Calculated properties

compound & system & theory & remark & result \\
\hline
gas-phase addition pathway from MoO2I2 + SiH4 to MoO(SiH3)(OH)I2 & - & CCSD(T)//ωB97X-D3(BJ) & not checked against measurements & Δ_rH(298 K) 39.7 kJ mol⁻¹ \\
F_O defect in a-In-Ga-Zn-O with a cation ratio of In:Ga:Zn = 1:1:4 & O site, bond lengths before defect formation: 1.86 Å to Ga, 2.06 Å to Zn, 2.09 Å to In, ε_F at CBM, vs. ½F2 and ½O2 & HISS & a learned potential made the glass; not checked against measurements; one site in one model; may include the glass's own relaxation & defect formation energy E^f[X^q] for q = +1 -0.76 eV \\
bond cleavage in isolated GeCl(NH2)⁻ giving GeCl + NH2⁻ & - & ωB97M-V//ωB97X-D3(BJ) & not checked against measurements & dissociation energy D_0 3.58 eV \\
a-Al2O3 with an OH site density of 7.2 sites/nm² & reaction O-H* + SiH3Me → O-SiH2Me* + H2 (SiH3Me = methylsilane), A = 1.11 nm² per cell & rev-vdW-DF2//r²SCAN+rVV10 & not checked against measurements; one patch of a glass that a learned potential made; other bonds change too; the slab has a lower form & energy of the adsorbed products relative to the separated reactants -0.69 eV; ΔE, separated reactants → separated products -0.58 eV; desorption energy of the gaseous by-product 0.10 eV \\
gas-phase DEA reaction SiHClBrI + e⁻ → SiClBrI⁻ + H & - & r²SCAN-D4//ωB97X-D3(BJ) & not checked against measurements & thermochemical threshold at 0 K 0.58 eV \\
an isolated pair of neutral Cu and Rh atoms & lowest electronic state found, relative to the separate atoms & scalar-relativistic MP2 & not checked against measurements; less sure, as one determinant describes the pair poorly & V(r = 0.5 Å) 2023.5 eV \\
the reaction C6H6* → cyclo[CCHCHCHCHCH]* + H* on Si-terminated C49-TiSi2(021) (axes a < c < b) & - & optB88-vdW//rev-vdW-DF2 & not checked against measurements & surface reaction energy ΔE, each adsorbate in its own cell -0.28 eV \\
surface reaction H2O_ads + I_ads → HI_ads + OH_ads on Al-terminated Al3Ta(110) & - & rev-vdW-DF2 & this method missed its lab check; a lower minimum lies just before the saddle & energy barrier measured from the isolated adsorbed reactants 0.55 eV \\